InAl2As2Sb [Cm] / r2SCAN / V/N: 26.7 Å³/atom